Computed values

DFT (r2SCAN) predicts that neutral V_Ru in LaRuSn [C2/m] (36-atom host supercell, chemical potentials taken from the elemental phases) has a formation enthalpy of 0.3 eV.

rev-vdW-DF2 predicts that a neutral Pt interstitial in HfPtGe [Pnma] (24-atom cell, from the pure elements) (remark: doubtful: it includes the strain energy of another functional's geometry) has a formation enthalpy of 4.6 eV.